DFT results

BaPbTi2O6 (P4/mmm) by DFT-PBE -> calculated bandgap energy 1.82 eV
rhombohedral ZrSi3C2Ge2 (R3m), under 10 GPa by DFT-PBEsol -> calculated bandgap energy 0.00 eV